Within transition-state theory on HSE06-D3(BJ)//r2SCAN+rVV10, butanoic acid adsorbed on a-Si3N4 with an areal density of 4.3 per nm² for NH2 and 4.3 per nm² for NH (in-plane cell area 1.16 nm²) (remark: not checked against measurements; one patch of a glass that a learned potential made; the slab has a lower form) is found to have an Arrhenius activation energy for molecular desorption (250 °C) of 1.12 eV, a common logarithm of k_des in s⁻¹ for the molecularly adsorbed species leaving intact at 150 °C of 4.8, a common logarithm of k_des in s⁻¹ for the molecularly adsorbed species leaving intact at 250 °C of 7.4, a common logarithm of k_des in s⁻¹ for the molecularly adsorbed species leaving intact at 350 °C of 9.1 and a common logarithm of k_des in s⁻¹ for the molecularly adsorbed species leaving intact at 450 °C of 10.3. Bis(ethylcyclopentadienyl)ruthenium adsorbed on a full inhibitor layer of acetic acid (bound by AcOH + OH* → C2H3O2* + H2O; 3.4 per nm²) on amorphous SiO2 with 4.1 OH per nm² (1.45 nm² cell) was studied in transition-state theory on optB88-vdW//r2SCAN+rVV10 (remark: not checked against measurements; one patch of a glass that a learned potential made; the slab has a lower form; with estimated vibrations), where its Arrhenius activation energy for molecular desorption (250 °C) equals 1.02 eV, its common logarithm of k_des in s⁻¹ for the molecularly adsorbed species leaving intact at 150 °C equals 6.0, its common logarithm of k_des in s⁻¹ for the molecularly adsorbed species leaving intact at 250 °C equals 8.4 and its common logarithm of k_des in s⁻¹ for the molecularly adsorbed species leaving intact at 350 °C equals 9.9. Within transition-state theory on r2SCAN+rVV10, benzaldehyde adsorbed on amorphous Al2O3 with 7.2 OH per 100 Å² of surface (in-plane cell area 1.11 nm²) (remark: not checked against measurements; one patch of a glass that a learned potential made; the slab has a lower form) is found to have an Arrhenius activation energy for molecular desorption (250 °C) of 1.09 eV, a log10 of the pre-exponential for desorption of the adsorbed molecule without reaction, in s⁻¹, at 250 °C of 17.9, a common logarithm of k_des in s⁻¹ for the molecularly adsorbed species leaving intact at 150 °C of 4.8, a common logarithm of k_des in s⁻¹ for the molecularly adsorbed species leaving intact at 250 °C of 7.3, a common logarithm of k_des in s⁻¹ for the molecularly adsorbed species leaving intact at 350 °C of 9.0 and a common logarithm of k_des in s⁻¹ for the molecularly adsorbed species leaving intact at 450 °C of 10.2. Within transition-state theory on optB88-vdW//r2SCAN+rVV10, MoOF4 adsorbed on a full inhibitor layer of acetic acid (bound by AcOH → C2H3O2* + ½ H2; 7.4 per nm²), less one molecule per cell, on W(110) (clean surface) (in-plane cell area 1.48 nm²) (remark: not checked against measurements; the inhibitors move aside, over an unknown barrier; with estimated vibrations) is found to have an Arrhenius activation energy for molecular desorption (400 °C) of 1.19 eV, a common logarithm of k_des in s⁻¹ for the molecularly adsorbed species leaving intact at 250 °C of 7.1, a common logarithm of k_des in s⁻¹ for the molecularly adsorbed species leaving intact at 400 °C of 9.6 and a common logarithm of k_des in s⁻¹ for the molecularly adsorbed species leaving intact at 550 °C of 11.2.